DFT results

## bare (100) face of TiN, reaction Mo(MeCp)(CO)2(NO) → Mo(MeCp)(CO)2* + NO* (Mo(MeCp)(CO)2(NO) = dicarbonyl(methylcyclopentadienyl)(nitrosyl)molybdenum), 1.16 nm² cell, gas at 10 Pa
transition-state theory on rev-vdW-DF2//r²SCAN+rVV10 results
remark: this method missed its lab check on sticking probabilities; a structure isn't fully relaxed; the product can fall back, so it assumes a further step that takes 1 s; with estimated vibrations
log10 of the net rate per site in s⁻¹ at 150 °C, ignoring competing reactions: -12.1
log10 of the net rate per site in s⁻¹ at 250 °C, ignoring competing reactions: -9.7
log10 of the net rate per site in s⁻¹ at 350 °C, ignoring competing reactions: -8.1
log10 of the net rate per site in s⁻¹ at 450 °C, ignoring competing reactions: -7.9

## the aqueous cleavage of the Si-O bond of Si(OSiH3)2(OH)-OSiH3 (a cluster model of SiO2) by water (helped by ethylenediamine), 3 further explicit waters, etchant at 1 mol/L, associative path
PBE0-D3(BJ)/SMD//B3LYP-D4 results
remark: this method missed its lab check
Gibbs energy change ΔG for forming the prereaction complex from the separated reactants at 25 °C: -4.4 kJ mol⁻¹
G$_{rel}$ of the Si–O bond-forming, H-transfer transition state TS1 (25 °C, zero at separated reactants): 48.0 kJ mol⁻¹
ΔG for forming the first intermediate, an adduct, from the separate reactants at 25 °C: 39.0 kJ mol⁻¹
Gibbs free energy change from the separated reactants to the second intermediate, an adduct, at 25 °C: 17.8 kJ mol⁻¹
Gibbs free energy change from the isolated reactants to transition state 3 (silicon–oxygen bond scission) at 25 °C: 47.8 kJ mol⁻¹
free energy of the product complex with respect to the isolated reactants at 25 °C: -4.9 kJ mol⁻¹

## SiHF$_3$(a) → SiHF$_2$(a) + F(a) on the Rh(111) facet
rev-vdW-DF2 results
remark: not checked against measurements
reaction energy relative to isolated adsorbed species, without coadsorbate interactions: 0.69 eV

## CH$_3$CH$_2$CH$_2$CH$_2$(a) → CH$_3$CH$_2$CHCH$_2$(a) + H(a) on the Ir(111) facet
optB88-vdW//rev-vdW-DF2 results
remark: the same calculation in rev-vdW-DF2 missed its lab check
energy barrier for the surface reaction from the adsorbed initial state: 0.52 eV

## bare Ru(0001), C atom (bonded to O and Ru, and to 3 Ru of the surface; one of 2 alike) of intact adsorbed RuCpEt(CO)2, coverage 0.99 per nm²
r²SCAN on r²SCAN+rVV10 geometries results
remark: at best metastable, as a reacted form is lower
Bader effective charge of carbon in the ground state: 0.43 e
Bader charge on C in the core-hole state, including the charge of the hole: -0.27 e
Bader electrons gained by the adsorbate upon core-hole creation (overestimates the charge transfer): 1.09

## single Ru adatom on α-cristobalite SiO2(101) with 4.9 Si-H per nm², including any reaction with the surface
rev-vdW-DF2 results
remark: the same calculation in r2SCAN+rVV10 missed its lab check; it reacts with the surface, and a lower structure may well be missing
adatom adsorption energy vs. free atom, sign chosen so that positive means bound: 2.27 eV

## CuAl (C2/m), random distribution of copper vacancies, 6.0 per 100 lattice sites, or 12% of the Cu sites
r²SCAN on PBEsol geometries results
electronic density of states at the Fermi energy, N(E$_F$): 0.21 states/(eV atom)

## Si (Fd-3m), N substituting for Si at the Lomer dislocation, Burgers vector 1/2⟨110⟩, line along ⟨110⟩, glide plane (001), core structure: 5/7 ring, one defect per 15.4 Å of line
r2SCAN meta-GGA results
remark: not checked against measurements; the crystal between the cell's cores is strongly sheared
Fermi level above the bulk VBM at which the defect in the bulk changes between charge states +1 and 0: 0.14 eV
Fermi level above the bulk VBM at which the defect in the bulk changes between charge states 0 and -1: 0.68 eV

## the gas-phase reaction ZrF(NMe2)3 → ZrF(NMe2)2 + NMe2
CCSD(T)//PBE0-D3(BJ) results
remark: not checked against measurements
bond dissociation enthalpy at 298 K: 372.1 kJ mol⁻¹

## bare GaN(10-10) facet, reaction Hf(NMe2)4 → Hf(NMe2)3* + NMe2* (dissociative adsorption), 0.99 nm² cell
rev-vdW-DF2//r²SCAN+rVV10 results
remark: not checked against measurements
adsorption energy before reaction (negative if bound): -4.09 eV
E$_{rxn}$ at the most stable site found (product vs. separated reactants): -4.28 eV

## corundum (Al$_2$O$_3$), substitutional iron on the aluminum site, charge +2, 3 unpaired electrons, no free-carrier scattering, 1e20 defects/cm³
HSE06 (partly with r²SCAN force constants) + T-matrix and Boltzmann transport results
remark: the same calculation in r2SCAN missed its lab check on dopants that give free carriers; leaves out scattering by the defect's spin or reorientation
mode-averaged phonon scattering rate at 2 THz due solely to defect-induced mass disorder: 0.093 ns⁻¹
mode-averaged phonon scattering rate at 3 THz due solely to defect-induced mass disorder: 0.58 ns⁻¹
mode-averaged phonon scattering rate at 4 THz due solely to defect-induced mass disorder: 2.5 ns⁻¹
mode-averaged phonon scattering rate at 6 THz due solely to defect-induced mass disorder: 43 ns⁻¹
mode-averaged phonon scattering rate at 8 THz due solely to defect-induced mass disorder: 71 ns⁻¹
mode-averaged phonon scattering rate at 12 THz due solely to defect-induced mass disorder: 32 ns⁻¹

## arsenic–rhodium neutral-atom pair in isolation, lowest electronic state found, head-on collision, by centre-of-mass energy
scalar-relativistic ωB97M-V results
remark: not checked against measurements
closest-approach distance at 1000 eV: 0.629 angstrom
closest-approach distance at 3000 eV: 0.4556 angstrom

## reaction Al(CH3)* → Al* + CH3* on Al/Sc-terminated Al3Sc(111) precovered with 9.5 C per nm², 1.16 nm² cell
r²SCAN+rVV10//rev-vdW-DF2 results
remark: the same calculation in rev-vdW-DF2 missed its lab check on clean surfaces' barriers; the surface itself rearranges; the layer rearranges into a higher form than its reference, and a lower one may exist; the layer has a lower arrangement that the search missed; the barrier may be far too high, as the path may not begin at the reactant's lowest pose; may include a further rebuilding of the surface; the top lies below the separated reactants or products
energy barrier for the surface reaction from the adsorbed initial state: 0.77 eV

## gas-phase dissociative ionization e⁻ + OsCp2 → OsCp⁺ + Cp + 2 e⁻
B2GP-PLYP-D3(BJ)//ωB97X-D3(BJ) results
remark: not checked against measurements
thermochemical threshold at 0 K: 13.04 eV

## the gas-phase reaction Ir(iPr-amd)(cod) → Ir(cod) + iPr-amd, cod: 1,5-cyclooctadiene, iPr-amd: N,N'-diisopropylacetamidinato
a collision-limit estimate on r²SCAN-D4//PBE0-D3(BJ) results
remark: not checked against measurements
log₁₀ of the upper-bound high-pressure-limit rate coefficient in s⁻¹ at 200 °C: -27.7
log₁₀ of the upper-bound high-pressure-limit rate coefficient in s⁻¹ at 300 °C: -19.0
log₁₀ of the upper-bound high-pressure-limit rate coefficient in s⁻¹ at 400 °C: -12.9

## the gas-phase reaction SiMe2(NMe2)2 → SiMe2(NMe2) + NMe2
CCSD(T)//PBE0-D3(BJ) results
remark: not checked against measurements
bond dissociation enthalpy at 298 K: 402.9 kJ mol⁻¹